Simulation summary

tetragonal Na$_2$HgS$_2$ (I4/mmm) (using the Na$_2$HgSe$_2$ cell parameters) was studied in DD-RSH-CAM, where its calculated band gap equals 3.66 eV.